Compound; Symmetry; Theory; Theoretical bandgap energy [eV]
siderite (FeCO3); R-3c; PBE+U; 3.14
cotunnite-type SrH2; Pnma; OFR2; 3.34